First-principles data

crystal & space group & functional & result \\
\hline
Fe8O9(OH)6 & C2 & r2SCAN+U+rVV10 & density 4.41 g/cm3; ΔE vs. competing phases 50 meV/atom \\
RhOSe & P-3 & r2SCAN+rVV10 & density 6.94 g/cm3; ΔE vs. competing phases 186 meV/atom; atomisation energy per atom 4.37 eV per atom; DOS at the Fermi level 0.77 per eV per atom \\